Calculated properties

At the RPBE//rev-vdW-DF2 level, the reaction SiH3Cl* → SiH2Cl* + H* on Si-terminated IrSi(011) (axes b < a < c) precovered with 4.4 PF3 per nm² (1.57 nm² cell) (remark: the reactant is unbound in this method, so this means little) shows an energy barrier for the surface reaction from the adsorbed initial state of 0.72 eV.
According to rev-vdW-DF2, the reaction Al(N(CH3)2)Cl* → Al(N(CH3)2)* + Cl* on Al-terminated NiAl(100) (remark: this method missed its lab check) has an energy barrier for the surface reaction from the adsorbed initial state of 0.50 eV.
At the rev-vdW-DF2 level, the reaction CH3CH2I* → CH3CHI* + H* on Ir(111) precovered with 1.9 (EtCp) per nm² (1.61 nm² cell) (remark: this method missed its lab check on clean surfaces' barriers; a reactant or product has no intact minimum) shows an energy barrier for the surface reaction from the adsorbed initial state of 1.03 eV.
According to optB88-vdW//rev-vdW-DF2, the surface reaction Mo(C$_6$H$_6$)$_2$_ads → Mo(C$_6$H$_6$)_ads + C$_6$H$_6$_ads over Mo(321) (remark: the same calculation in rev-vdW-DF2 missed its lab check; an adsorbate's ring lies on the surface, and has nearly left its metal; close to its periodic image, so may depend on the cell's size; the barrier may be too low, as DFT didn't follow the whole path; DFT didn't follow the whole path; an earlier saddle may be higher) has an energy barrier for the surface reaction from the adsorbed initial state of 0.15 eV.
According to rev-vdW-DF2, the reaction Al(MeCp)I2* → Al(MeCp)I* + I* on Al-terminated D023-ZrAl3(110) (remark: this method missed its lab check) has an energy barrier for the surface reaction from the adsorbed initial state of 0.12 eV and a transition-state energy relative to the gas-phase reactant of -2.39 eV.
At the r²SCAN+rVV10//rev-vdW-DF2 level, the reaction C2H2* → 2 CH* on Al/Cu-terminated η2-CuAl(001) (axes b < c < a) (remark: the same calculation in rev-vdW-DF2 missed its lab check) shows an energy barrier for the surface reaction from the adsorbed initial state of 1.91 eV and a transition-state energy relative to the gas-phase reactant of -0.15 eV.
At the RPBE//rev-vdW-DF2 level, the elementary step *SiCl$_2$I → *SiCl$_2$ + *I over Sc/Si-terminated ScSi(010) (lattice parameters ordered c < a < b) (remark: further bonds break past the saddle) shows an energy barrier for the surface reaction from the adsorbed initial state of 0.09 eV.
According to optB88-vdW//rev-vdW-DF2, the reaction Pt(CH2CHCH2)2* → Pt(CH2CHCH2)(CH2CHCH)* + H* on Si-terminated PtSi(011) (axes b < a < c) precovered with 3.8 CH3 per nm² (1.58 nm² cell) (remark: the same calculation in rev-vdW-DF2 missed its lab check on clean surfaces' barriers; the layer rearranges into a higher form than its reference, and a lower one may exist; the barrier may be too high, as the path starts above the reactants' lowest state; the barrier may be too low, as DFT didn't follow the whole path) has an energy barrier for the surface reaction from the adsorbed initial state of 1.41 eV.
At the r²SCAN+rVV10//rev-vdW-DF2 level, the dissociation of Co(CO)$_3$(NO)* into Co(CO)$_2$(NO)* and CO* on the Co/Si-terminated CoSi(100) surface precovered with 13.7 Si atoms per nm² (1.17 nm² cell) (remark: the same calculation in rev-vdW-DF2 missed its lab check on clean surfaces' barriers; an adsorbed state may be short-lived; the slab's lower magnetic state isn't used) shows an energy barrier for the surface reaction from the adsorbed initial state of 0.61 eV.
According to r²SCAN+rVV10//rev-vdW-DF2, the reaction Al(N(CH3)2)I2* → AlI2* + N(CH3)2* on Al/Cu-terminated θ-CuAl2(101) (remark: the same calculation in rev-vdW-DF2 missed its lab check) has an energy barrier for the surface reaction from the adsorbed initial state of 0.64 eV and a transition-state energy relative to the gas-phase reactant of -1.93 eV.
At the rev-vdW-DF2 level, the reaction CF3* → CF2* + F* on Pt(111) (remark: this method missed its lab check) shows an energy barrier for the surface reaction from the adsorbed initial state of 0.82 eV.
According to optB88-vdW//rev-vdW-DF2, *Hf(NH$_3$)Cl → *Hf(NH$_2$)Cl + *H on the Hf/N-terminated HfN(100) facet (remark: the same calculation in rev-vdW-DF2 missed its lab check; the barrier may be too low, as DFT didn't follow the whole path) has an energy barrier for the surface reaction from the adsorbed initial state of 0.30 eV.
According to r²SCAN+rVV10//rev-vdW-DF2, the reaction RhCp(CO)2* → Rh(cyclo[CCHCHCHCH])(CO)2* + H* on Rh(211) precovered with 11.2 H per nm² (1.78 nm² cell) (remark: the same calculation in rev-vdW-DF2 missed its lab check on clean surfaces' barriers; an adsorbate's ring lies on the surface, and has nearly left its metal; the barrier may be too low, as DFT didn't follow the whole path; DFT didn't follow the whole path; the saddle is mainly another motion than the bond's breaking; the slab's lower magnetic state isn't used) has an energy barrier for the surface reaction from the adsorbed initial state of 0.82 eV.
According to r²SCAN+rVV10//rev-vdW-DF2, the reaction Al(iPr-amd)(CH3)2* → Al(CH3)2* + iPr-amd* on Co(0001) (iPr-amd: N,N'-diisopropylacetamidinate) (remark: the same calculation in rev-vdW-DF2 missed its lab check; its magnetic state may differ from rev-vdW-DF2's; the barrier may be far too high, as the path may not begin at the reactant's lowest pose; only an estimate, as no saddle converged) has an energy barrier for the surface reaction from the adsorbed initial state of 1.18 eV and a transition-state energy relative to the gas-phase reactant of -0.13 eV.
At the r²SCAN+rVV10//rev-vdW-DF2 level, the dissociation of adsorbed CH$_3$CH(CH$_3$)OH into CH$_3$C(CH$_3$)OH* and H* on Ru(0001) bearing 1.3 2,4-dimethylpentadienyl per nm² (1.59 nm² cell, dmpd: 2,4-dimethylpentadienyl) (remark: the same calculation in rev-vdW-DF2 missed its lab check on clean surfaces' barriers) shows an energy barrier for the surface reaction from the adsorbed initial state of 0.78 eV.
According to rev-vdW-DF2, cyclo[CCHCHCHCHCH]_ad → CHCHCHCHCCH_ad on the (110) surface of W (remark: this method missed its lab check) has an energy barrier for the surface reaction from the adsorbed initial state of 0.68 eV.
At the rev-vdW-DF2 level, the reaction Rh(CH2CHCH2)(CO)2* → Rh(CH2CHCH2)(CO)* + CO* on Si-terminated MnP-type RhSi(011) (axes b < a < c) precovered with 7.6 I per nm² (1.58 nm² cell) (remark: this method missed its lab check on clean surfaces' barriers; an adsorbed state may be short-lived) shows an energy barrier for the surface reaction from the adsorbed initial state of 1.12 eV.
According to optB88-vdW//rev-vdW-DF2, the reaction SiCl4* → SiCl3* + Cl* on Si-terminated C54-TiSi2(111) precovered with 3.7 CH3CH(CH3)O per nm² (1.36 nm² cell) (remark: the same calculation in rev-vdW-DF2 missed its lab check on clean surfaces' barriers; the surface itself rearranges; the barrier may be too low, as DFT didn't follow the whole path) has an energy barrier for the surface reaction from the adsorbed initial state of 0.84 eV and a transition-state energy relative to the gas-phase reactant of 0.15 eV.
According to optB88-vdW//rev-vdW-DF2, the reaction AlH(iPr-amd)* → AlH* + iPr-amd* on Al-terminated Ni2Al3(10-11) (iPr-amd: N,N'-diisopropylacetamidinate) (remark: the same calculation in rev-vdW-DF2 missed its lab check) has an energy barrier for the surface reaction from the adsorbed initial state of 1.32 eV.
According to r²SCAN+rVV10//rev-vdW-DF2, the reaction Al(CH3)3* → Al(CH3)2* + CH3* on Al-terminated γ-TiAl(110) precovered with 4.4 N(CH3)2 per nm² (1.37 nm² cell) (remark: the same calculation in rev-vdW-DF2 missed its lab check on clean surfaces' barriers; an adsorbed state may be short-lived; it may split as it lands; the saddle has no imaginary mode on a rigid slab; the layer rearranges into a higher form than its reference, and a lower one may exist; the slab's lower magnetic state isn't used) has an energy barrier for the surface reaction from the adsorbed initial state of 1.30 eV.
At the RPBE//rev-vdW-DF2 level, the reaction SiH3Cl* → SiH2Cl* + H* on Ru/Si-terminated CsCl-type RuSi(110) precovered with 7.2 Cl per nm² (0.97 nm² cell) (remark: the layer rearranges into a higher form than its reference, and a lower one may exist; the surface itself rearranges; the reactant is unbound in this method, so this means little) shows an energy barrier for the surface reaction from the adsorbed initial state of 0.33 eV.
At the rev-vdW-DF2 level, the reaction Si3H8* → SiH3SiH2* + SiH3* on Ni/Si-terminated NiSi(111) precovered with 1.3 iPr-amd per nm² (1.54 nm² cell, iPr-amd: N,N'-diisopropylacetamidinate) (remark: this method missed its lab check on clean surfaces' barriers; an adsorbed state may be short-lived; only a state on top of the layer, and a chemisorbed one may have been missed; it may split as it lands; the layer rearranges into a higher form than its reference, and a lower one may exist) shows an energy barrier for the surface reaction from the adsorbed initial state of 0.51 eV.
At the r²SCAN+rVV10//rev-vdW-DF2 level, the reaction AlH3(N(CH3)3)* → AlH2(N(CH3)3)* + H* on Al-terminated RuAl(100) precovered with 3.1 (Cp) per nm² (1.61 nm² cell) (remark: the same calculation in rev-vdW-DF2 missed its lab check on clean surfaces' barriers) shows an energy barrier for the surface reaction from the adsorbed initial state of 1.34 eV and a transition-state energy relative to the gas-phase reactant of -0.05 eV.
At the RPBE//rev-vdW-DF2 level, the surface reaction cyclo[C(CH$_3$)(SiCl$_3$)CHCHCHCH]* → (MeCp)* + SiCl$_3$* over Si-terminated ZrSi$_2$(021), axis setting c < a < b (remark: further bonds break past the saddle; the reactant is unbound in this method, so this means little) shows an energy barrier for the surface reaction from the adsorbed initial state of 1.16 eV.
According to optB88-vdW//rev-vdW-DF2, SiClCH3* → SiCH3* + Cl* on Si/Ti-terminated Ti5Si3(0001) (remark: the same calculation in rev-vdW-DF2 missed its lab check; the program warned about an electronic state; the barrier may be too low, as DFT didn't follow the whole path; the saddle is mainly another motion than the bond's breaking) has an energy barrier for the surface reaction from the adsorbed initial state of 0.19 eV.
At the rev-vdW-DF2 level, the splitting of surface-bound SiClI$_2$ into surface-bound SiI$_2$ and one chlorine adatom on the molybdenum/silicon-terminated (110) face of tetragonal MoSi$_2$ (remark: this method missed its lab check) shows an energy barrier for the surface reaction from the adsorbed initial state of 0.52 eV.
According to optB88-vdW//rev-vdW-DF2, the dissociation of adsorbed Al(CH$_3$)$_2$Cl into adsorbed Al(CH$_3$)$_2$ and Cl on CH$_2$CHCH$_2$-precovered Al/Ir-terminated IrAl(110) (2.9 CH$_2$CHCH$_2$/nm²) (1.02 nm² cell) (remark: the same calculation in rev-vdW-DF2 missed its lab check on clean surfaces' barriers; the layer rearranges into a higher form than its reference, and a lower one may exist) has an energy barrier for the surface reaction from the adsorbed initial state of 1.23 eV and a transition-state energy relative to the gas-phase reactant of -0.50 eV.
At the RPBE//rev-vdW-DF2 level, the reaction Ta(NH3)Cp2* → TaCp2* + NH3* on N-terminated ε-TaN(10-11) shows an energy barrier for the surface reaction from the adsorbed initial state of 0.33 eV.
At the optB88-vdW//rev-vdW-DF2 level, the reaction SiH3CH3* → CH3* + SiH3* on Si-terminated CoSi2(111) precovered with 1.3 iPr-amd per nm² (1.49 nm² cell, iPr-amd: N,N'-diisopropylacetamidinate) (remark: the same calculation in rev-vdW-DF2 missed its lab check on clean surfaces' barriers) shows an energy barrier for the surface reaction from the adsorbed initial state of 1.94 eV, a reverse barrier referenced to the products adsorbed separately of 2.28 eV and a transition-state energy relative to the gas-phase reactant of 1.56 eV.
At the optB88-vdW//rev-vdW-DF2 level, the decomposition of Ni(CH$_2$CHCH$_2$)$_2$* to Ni(CH$_2$CHCH$_2$)(CH$_2$CCH$_2$)* + H* over silicon-terminated NiSi$_2$(111) with preadsorbed nickel (15.6 atoms/nm²) (1.15 nm² cell) (remark: the same calculation in rev-vdW-DF2 missed its lab check on clean surfaces' barriers; an adsorbed state may be short-lived) shows an energy barrier for the surface reaction from the adsorbed initial state of 0.95 eV.
According to r²SCAN+rVV10//rev-vdW-DF2, CH$_4$* → CH$_3$* + H* on Al/Rh-terminated RhAl(110) with 7.9 CH$_3$ per nm² already adsorbed (1.01 nm² cell) (remark: the same calculation in rev-vdW-DF2 missed its lab check on clean surfaces' barriers) has an energy barrier for the surface reaction from the adsorbed initial state of 1.76 eV, a reverse barrier referenced to the products adsorbed separately of 0.78 eV, a transition-state energy relative to the gas-phase reactant of 1.62 eV and a ΔE$_{TS}$ relative to the clean surface (gas-phase reference for both) of 1.00 eV.